## Cu3AsS4 (P-43m), (110) face
r2SCAN results
surface energy: 0.3 J m-2

## scandium tantalum nitride (ScTaN2) (P63/mmc), (0001) face
r2SCAN results
surface energy: 3.2 J m-2